thermal ALD of Rh on Rh(111) from Rh(Me-amd)(CO)2, then O2, then NH3, doses: 10 Pa for 2 s then 100 Pa for 10 s then 100 Pa for 10 s, with 5 s purges, Me-amd: N,N'-dimethylacetamidinate | a mean-field microkinetic model on rev-vdW-DF2 (worse than guessing on published processes) (remark: this model missed its lab check; the model has no sink for the precursor's carbon, so any that stays limits growth; unlimited, CVD-like growth from an endless supply of gas, with solid C favoured) | net areal density of Rh atoms added per cycle at 400 °C: 28 atoms/nm²